DFT results

Calculations on an O atom (bonded to 2 Ga and 2 Zn at 1.85 to 2.14 Å) in amorphous ternary oxide containing gallium and zinc in a mole ratio of 1 to 1 (defect-free quenched configuration #4) with r2SCAN (remark: such values missed their lab check; a learned potential made the glass) yield a ¹⁷O quadrupolar coupling constant C_Q of 3.09 MHz and a quadrupolar asymmetry of 0.71.
With LAK on r2SCAN geometries, we obtain for an O atom (bonded to 1 In, 1 Ga and 2 Zn; 2.64 Å from the defect) at an O vacancy with one H 3.6 Å away (charge -1; as H on metal; the missing O was bonded to 2 In and 1 Zn; the metals nearest to the vacant site are Zn at 1.4 Å, Ga at 1.5 Å, In at 2.4 Å, Zn at 2.9 Å and Zn at 3.5 Å) in a-InGaZnO4 model prepared by cooling at 3 K/ps (remark: such values missed their lab check; a learned potential made the glass; metals trap two of the electrons, and in HSE06 such forms are almost never as stable as charge +1) a ¹⁷O quadrupolar coupling constant C_Q of 2.28 MHz.
With HSE06 on r2SCAN geometries, we obtain for an O atom (bonded to 3 Ga; 3.14 Å from the defect) at an O vacancy (charge +2; the missing O was bonded to 3 Ga; nearest metals Ga at 1.9 Å, Ga at 2.4 Å, Ga at 2.7 Å, Ga at 3.0 Å and Ga at 3.2 Å) in Ga2O3 (amorphous) (remark: such values missed their lab check; a learned potential made the glass) a ¹⁷O quadrupolar coupling constant C_Q of 5.92 MHz.
Calculations on an O atom (bonded to 2 In and 1 Zn; 2.89 Å from the defect) at interstitial H (charge -1; as a hydroxyl; nearest metals In at 2.6 Å, In at 2.6 Å, In at 2.7 Å, Zn at 2.9 Å and In at 2.9 Å) in amorphous ternary oxide containing indium and zinc in a mole ratio of 5 to 1 with r2SCAN (remark: such values missed their lab check; a learned potential made the glass; it may ionize in a larger cell; metals trap two of the electrons, and in HSE06 such forms are almost never as stable as charge +1; includes a lasting rearrangement of the glass; the sign means little, as η is near 1) yield a ¹⁷O quadrupolar coupling constant C_Q of -3.82 MHz and a quadrupolar asymmetry of 0.94.
With LAK on r2SCAN geometries, we obtain for an O atom (bonded to 2 In and 2 Zn; 3.16 Å from the defect) at an O vacancy (charge +2; the missing O was bonded to 2 In and 2 Zn; nearest metals In at 2.2 Å, Zn at 2.3 Å, Zn at 2.5 Å, In at 2.7 Å and Zn at 2.9 Å) in amorphous ternary oxide containing indium and zinc in a mole ratio of 1 to 1 (remark: such values missed their lab check; a learned potential made the glass; includes a lasting rearrangement of the glass) a ¹⁷O quadrupolar coupling constant C_Q of -2.19 MHz.
With r2SCAN, we obtain for an O atom (bonded to 3 In and 1 Zn at 2.00 to 2.28 Å) in amorphous mixed oxide of indium, gallium and zinc in the atomic proportions 10:1:1 (defect-free quenched configuration #7) (remark: such values missed their lab check; a learned potential made the glass) a ¹⁷O quadrupolar coupling constant C_Q of 2.41 MHz and a quadrupolar asymmetry of 0.61.
With r2SCAN, we obtain for an O atom (bonded to 4 In; 3.61 Å from the defect) at interstitial H (charge -1; as a hydroxyl; nearest metals Ga at 2.4 Å, Ga at 2.5 Å, Zn at 2.5 Å, In at 2.7 Å and In at 2.7 Å) in amorphous mixed oxide of indium, gallium and zinc in the atomic proportions 3:2:1 (remark: such values missed their lab check; a learned potential made the glass; it may ionize in a larger cell; metals trap two of the electrons, and in HSE06 such forms are almost never as stable as charge +1) a ¹⁷O quadrupolar coupling constant C_Q of 3.51 MHz and a quadrupolar asymmetry of 0.49.
With HSE06 on r2SCAN geometries, we obtain for an O atom (bonded to 3 In and 1 Zn; 3.07 Å from the defect) at interstitial H (charge -1; as a hydroxyl; nearest metals Zn at 2.4 Å, In at 2.8 Å, In at 2.9 Å, In at 3.0 Å and In at 3.1 Å) in amorphous ternary oxide containing indium and zinc in a mole ratio of 2 to 1 (remark: such values missed their lab check; a learned potential made the glass; metals trap two of the electrons, and in HSE06 such forms are almost never as stable as charge +1) a ¹⁷O quadrupolar coupling constant C_Q of 2.08 MHz.
Calculations on an O atom (bonded to 2 Ga and 1 Zn; 2.78 Å from the defect) at an O vacancy holding one H (charge -1; as H on metal; the missing O was bonded to 3 Ga; nearest metals Ga at 1.8 Å, Ga at 1.8 Å, Ga at 2.5 Å, Ga at 3.4 Å and Ga at 3.7 Å) in amorphous ternary oxide containing gallium and zinc in a mole ratio of 5 to 1 with HSE06 on r2SCAN geometries (remark: such values missed their lab check; a learned potential made the glass; metals trap two of the electrons) yield a ¹⁷O quadrupolar coupling constant C_Q of 6.42 MHz.
Calculations on an O atom (bonded to 3 Ga and 1 Zn; 3.56 Å from the defect) at an O vacancy holding two H (charge +2; as one H on metal and a hydroxyl; the missing O was bonded to 3 Ga and 1 Zn; nearest metals Ga at 1.8 Å, Ga at 2.0 Å, Ga at 2.4 Å, Zn at 2.7 Å and Ga at 3.5 Å) in amorphous In-Ga-Zn oxide (In:Ga:Zn = 1:4:1) with LAK on r2SCAN geometries (remark: such values missed their lab check; a learned potential made the glass) yield a ¹⁷O quadrupolar coupling constant C_Q of -2.41 MHz.
With LAK on r2SCAN geometries, we obtain for an O atom (bonded to 3 Ga; 2.96 Å from the defect) at an O vacancy holding one H (charge +1; as H on metal; the missing O was bonded to 1 In and 2 Ga; nearest metals Ga at 1.7 Å, In at 2.2 Å, Ga at 2.4 Å, In at 3.2 Å and Ga at 3.6 Å) in amorphous ternary oxide containing indium and gallium in a mole ratio of 1 to 2 (remark: such values missed their lab check; a learned potential made the glass) a ¹⁷O quadrupolar coupling constant C_Q of 5.09 MHz.
With LAK on r2SCAN geometries, we obtain for an O atom (bonded to 2 In and 2 Zn; 3.69 Å from the defect) at interstitial H (charge +1; as a hydroxyl; nearest metals Zn at 2.4 Å, Ga at 2.4 Å, In at 2.4 Å, Zn at 2.6 Å and In at 2.7 Å) in amorphous In-Ga-Zn oxide (In:Ga:Zn = 2:1:3) (remark: such values missed their lab check; a learned potential made the glass; includes a lasting rearrangement of the glass) a ¹⁷O quadrupolar coupling constant C_Q of -2.47 MHz.
With HSE06 on r2SCAN geometries, we obtain for an O atom (bonded to 3 Ga; 2.43 Å from the defect) at an O vacancy holding two H (charge 0; as two H on metals; the missing O was bonded to 2 Ga and 1 Zn; nearest metals Ga at 1.7 Å, Zn at 1.8 Å, Ga at 2.1 Å, Ga at 3.0 Å and Ga at 3.3 Å) in amorphous ternary oxide containing gallium and zinc in a mole ratio of 2 to 1 (remark: such values missed their lab check; a learned potential made the glass) a ¹⁷O quadrupolar coupling constant C_Q of -3.18 MHz.
With HSE06 on r2SCAN geometries, we obtain for an O atom (bonded to 1 In and 2 Ga at 1.81 to 2.13 Å) in amorphous ternary oxide containing indium and gallium in a mole ratio of 1 to 1 (defect-free quenched configuration #8) (remark: such values missed their lab check; a learned potential made the glass) a ¹⁷O quadrupolar coupling constant C_Q of 6.10 MHz.
Calculations on an O atom (bonded to 3 In; 2.75 Å from the defect) at an O vacancy (charge +2; the missing O was bonded to 2 In and 2 Ga; nearest metals In at 2.1 Å, Ga at 2.2 Å, In at 2.2 Å, Ga at 2.5 Å and Ga at 3.7 Å) in amorphous ternary oxide containing indium and gallium in a mole ratio of 2 to 1 with LAK on r2SCAN geometries (remark: such values missed their lab check; a learned potential made the glass) yield a ¹⁷O quadrupolar coupling constant C_Q of 4.34 MHz.
Calculations on an O atom (bonded to 2 In and 2 Zn; 3.19 Å from the defect) at interstitial H (charge -1; as H on metal; nearest metals Zn at 1.7 Å, Zn at 1.8 Å, In at 2.9 Å, Zn at 3.0 Å and Zn at 3.2 Å) in amorphous In-Zn oxide (In:Zn = 1:2) with r2SCAN (remark: such values missed their lab check; a learned potential made the glass; usually not the lowest form at this charge) yield a ¹⁷O quadrupolar coupling constant C_Q of -2.47 MHz and a quadrupolar asymmetry of 0.71.